Computed values

formula; system; theory; remark; result
the reaction Cu(acac)2* → Cu(acac)* + acac* on Al-terminated θ-CuAl2(001) precovered with 1.6 CH3CH(CH2)CH3 per nm²; 1.83 nm² cell, acac: acetylacetonate; harmonic transition-state theory on optB88-vdW//rev-vdW-DF2; "the same calculation in rev-vdW-DF2 missed its lab check on clean surfaces' barriers; the surface itself rearranges; counts from the reactant's rearranged layer; no saddle, as the path falls straight to the products; may be too fast, as any rise to the separated fragments isn't counted"; log₁₀ of the reaction probability per gas-surface collision at 300 °C, without blocking by the layer 0.0
bond cleavage in BH₃* to yield BH₂* and H* on Ru(0001) with an acetylacetonate adlayer of 2.5 ligands nm⁻²; 1.59 nm² cell, acac: acetylacetonate; harmonic transition-state theory on r2SCAN+rVV10//rev-vdW-DF2; "the same calculation in rev-vdW-DF2 missed its lab check on clean surfaces' barriers; any barrier to entering the layer is left out"; log₁₀ of the reaction probability per gas-surface collision at 300 °C, without blocking by the layer 0.0
reaction Co(iPr-dad)2* → Co(CH3CH(CH3)NCHCNCH(CH3)CH3)(iPr-dad)* + H* on Si-terminated CoSi2(111); iPr-dad: 1,4-diisopropyl-1,4-diazabutadiene; harmonic transition-state theory on RPBE//rev-vdW-DF2; -; base-10 logarithm of the reactive sticking coefficient at 300 °C -18.9
MoCl₄* dissociation to MoCl₃* + Cl* on NH/Mo(110) with 7.1 NH species/nm²; A = 1.12 nm²; harmonic transition-state theory on r2SCAN+rVV10//rev-vdW-DF2; "the same calculation in rev-vdW-DF2 missed its lab check on clean surfaces' barriers; the layer has a lower arrangement that the search missed; the barrier may be far too high, as the path may not begin at the reactant's lowest pose; the layer rearranges into a higher form than its reference, and a lower one may exist; the search may have missed a lower arrangement of the layer; may be too fast, as any rise to the separated fragments isn't counted"; log₁₀ of the reaction probability per gas-surface collision at 300 °C, without blocking by the layer 0.0
reaction Rh(acac)3* → Rh(CH3C(O)CHC(CH2)O)(acac)2* + H* on Rh(111) precovered with 7.6 H per nm²; 1.57 nm² cell, acac: acetylacetonate; harmonic transition-state theory on RPBE//rev-vdW-DF2; "any barrier to entering the layer is left out; may be too fast, as any rise to the separated fragments isn't counted"; log₁₀ of the reaction probability per gas-surface collision at 300 °C, without blocking by the layer -31.8
reaction Mo(N(CH3)2)4* → Mo(CH3NCH2)(N(CH3)2)3* + H* on Si-terminated tetragonal MoSi2(112) precovered with 15.7 Si per nm²; A = 1.65 nm²; harmonic transition-state theory on RPBE//rev-vdW-DF2; "the barrier may be too high, as the path starts above the reactants' lowest state; the layer rearranges into a lower form than its reference; the search may have missed a lower arrangement of the layer; the layer is metastable; may be too fast, as any rise to the separated fragments isn't counted"; base-10 logarithm of the reactive sticking coefficient at 300 °C -17.3
elementary step O₂* → 2O* on Ir(111) in the presence of 1.9 CH₂CHCH₂* per nm²; A = 1.03 nm²; harmonic transition-state theory on RPBE//rev-vdW-DF2; any barrier to entering the layer is left out; log₁₀ of the reaction probability per gas-surface collision at 300 °C, without blocking by the layer 0.0
dissociation of adsorbed Ni(PF₃)₄ into adsorbed Ni(PF₃)₃ and PF₃ on mixed Al/Ni-terminated NiAl(110) precovered with 12.2 aluminum atoms per nm²; A = 1.64 nm²; harmonic transition-state theory on RPBE//rev-vdW-DF2; may be too fast, as any rise to the separated fragments isn't counted; base-10 logarithm of the reactive sticking coefficient at 300 °C -20.8